Calculated properties

At the PBEsol level, SrAlGeH [P3m1] (+2% biaxial strain in the (10-10) plane, other dimensions held) shows a harmonic average of the effective mass of holes over crystal directions of 1.075 m₀, an E(ε) − E(0) of 5.360 meV/atom and an average in-plane normal stress (+ tensile, − compressive) of 2.266 GPa. At the GLLB-SC level, Pb₂CPNIBr [Pm] shows a harmonic average of the effective mass of holes over crystal directions of 0.852 m₀. According to PBEsol, BaCu₂GeS₄ [I4̄2m] has a harmonic average of the effective mass of holes over crystal directions of 0.818 m₀ and a median optical transition energy of 4.470 eV. At the rev-vdW-DF2 level, skippenite (Bi₂Se₂Te) [R3̄m] (+4.5% equibiaxial strain in (112̄0), other strain components zero) shows a harmonic average of the effective mass of holes over crystal directions of 0.607 m₀, an E(ε) − E(0) of 24.39 meV/atom and an average in-plane normal stress (+ tensile, − compressive) of 2.375 GPa. According to PBEsol, Sr₃Ca₃HfO₈ [C2/m] (remark: doubtful) has a harmonic average of the effective mass of holes over crystal directions of 1.139 m₀. According to r2SCAN+D3(BJ)-ATM, C₅H₆N₂S₅ [P1̄] has a harmonic average of the effective mass of holes over crystal directions of 3.918 m₀. At the r2SCAN level, a sheet of indium monoselenide (InSe) (uniaxially strained by +1.6% along a shortest lattice vector, transverse dimensions unchanged) (remark: doubtful) shows a harmonic average of the effective mass of holes over crystal directions of 3.981 m₀. At the r2SCAN level, ordered Y₃Sc₀.₅Al₀.₅N₄ [P2/m] shows a harmonic average of the effective mass of holes over crystal directions of 0.399 m₀ and a median optical transition energy of 5.072 eV. At the r2SCAN+D3(BJ) level, CaZnAsI [R3̄m] ([11̄00], [0001] shear strain component = +5.4%) shows a harmonic average of the effective mass of holes over crystal directions of 0.320 m₀, an E(ε) − E(0) of 1.470 meV/atom and a σ_shear of 0.205 GPa. At the r2SCAN level, LiYTi2O6 [R3] (+0.5% uniaxial strain along [11-20]) (remark: doubtful) shows a harmonic average of the effective mass of holes over crystal directions of 6.378 m₀. At the PBEsol level, indium vanadate-V (biaxial ε∥ = +2%, (100) plane) shows a harmonic average of the effective mass of holes over crystal directions of 1.119 m₀, an E(ε) − E(0) of 5.988 meV/atom and an average in-plane normal stress (+ tensile, − compressive) of 4.596 GPa. According to mBJ, CsSrBi [P4/nmm] (P = 3 GPa) has a harmonic average of the effective mass of holes over crystal directions of 0.890 m₀ and a median optical transition energy of 3.953 eV. According to HSE06, silica (SiO₂) [P6₃22] (uniaxial [0001] strain of -2.4%) (remark: doubtful) has a harmonic average of the effective mass of holes over crystal directions of 1.545 m₀. According to mBJ, LaY2Lu3O9 [Cm] (remark: doubtful) has a harmonic average of the effective mass of holes over crystal directions of 3.140 m₀. At the r2SCAN+D4+SOC level, C₆Br₆ [P2₁/c] (at the lattice parameters of C₆I₆) (remark: doubtful) shows a harmonic average of the effective mass of holes over crystal directions of 3.691 m₀. According to PBEsol, LiBi₄Nb₃O₁₄ [C2/c] has a harmonic average of the effective mass of holes over crystal directions of 1.198 m₀. At the r2SCAN+D3(BJ) level, Al₆Te₂Se₃S [P3m1] shows a harmonic average of the effective mass of holes over crystal directions of 0.342 m₀. According to rVV10, beta-tetrathiafulvalene (C₆H₄S₄) (P = 1.5 GPa) has a harmonic average of the effective mass of holes over crystal directions of 2.030 m₀. According to PBEsol+D3(BJ), LiCuAlGaSe4 [Ama2] has a harmonic average of the effective mass of holes over crystal directions of 0.268 m₀. At the LDA level, fluorosilane (SiH₃F) [P2₁/c] ([001], [010] shear strain component = +1.5%) (remark: doubtful) shows a harmonic average of the effective mass of holes over crystal directions of 2.384 m₀. According to SCAN, lithium nitrate (LiNO₃) [R3̄c] has a harmonic average of the effective mass of holes over crystal directions of 3.639 m₀. According to r2SCAN+D3(BJ), antimony pentachloride (SbCl₅) [P2₁/c] (P = 1 GPa) has a harmonic average of the effective mass of holes over crystal directions of 2.098 m₀. At the PBEsol+D3(BJ) level, ordered PbCd₂Se₁.₅Te₁.₅ [Cm] (P = 4.5 GPa) shows a harmonic average of the effective mass of holes over crystal directions of 0.604 m₀. According to MVS, HfO2 [Pmn21] (+1.12% shear strain between [100] and [010]) (remark: doubtful) has a harmonic average of the effective mass of holes over crystal directions of 2.961 m₀. At the TPSS level, CdZnTiSe₄ [I4̄] shows a harmonic average of the effective mass of holes over crystal directions of 1.890 m₀. According to r2SCAN, PbCdS₂ [P3m1] (P = 1 GPa) (remark: doubtful) has a harmonic average of the effective mass of holes over crystal directions of 0.684 m₀. According to PBEsol, Cd₂ZnS₂Se [P3m1] has a harmonic average of the effective mass of holes over crystal directions of 0.252 m₀. According to PBEsol, LuAgS₂ [I4₁md] (P = 6 GPa) has a harmonic average of the effective mass of holes over crystal directions of 0.422 m₀. At the PBEsol level, Cs₂CdSnTeSe₃ [Cmm2] shows a harmonic average of the effective mass of holes over crystal directions of 0.517 m₀ and an energy difference ΔE with respect to the Cm ordered configuration of -0.716 meV/atom. According to r2SCAN+rVV10, ordered In₀.₂Ga₀.₂Al₀.₆Sb [Cm] (biaxial ε∥ = -0.8%, (001) plane) has a harmonic average of the effective mass of holes over crystal directions of 0.159 m₀. At the HSE06 level, Li₃NbS₂Se₂ [Cmm2] (remark: doubtful) shows a harmonic average of the effective mass of holes over crystal directions of 1.768 m₀. According to LDA, ordered NaAl₀.₅Ga₀.₅S₂ [C2] has a harmonic average of the effective mass of holes over crystal directions of 0.751 m₀.